r²SCAN run on Be13C5N2 (Amm2) finished: magnetic moment = 0.00 μB/atom
r²SCAN run on Na2Cu2MgZnTe4 (Pm) finished: magnetic moment = 0.00 μB/atom
r²SCAN run on As4Cu2Ga5InS4 (P-4m2) finished: magnetic moment = 0.00 μB/atom
r²SCAN run on CaYNi4 (R-3m) finished: magnetic moment = 0.06 μB/atom
r²SCAN run on GeMn4Sb (P4mm) finished: magnetic moment = 0.00 μB/atom
r²SCAN run on BiCCaFO4 (Pca21) finished: magnetic moment = 0.00 μB/atom
HSE run on Ag2Al2SSe3 (C2) finished: magnetic moment = 0.00 μB/atom
r²SCAN run on LaO4Y2 (Cmcm) finished: magnetic moment = 0.00 μB/atom
r²SCAN run on UB2C (R-3m) finished: magnetic moment = 0.00 μB/atom
r2SCAN+rVV10 run on Ti3O3N (Pm-3m) finished: magnetic moment = 0.00 μB/atom
HSE run on CaMg5MnO8 (Immm) finished: magnetic moment = 0.00 μB/atom
r²SCAN run on C8Sc3V6 (R-3) finished: magnetic moment = 0.00 μB/atom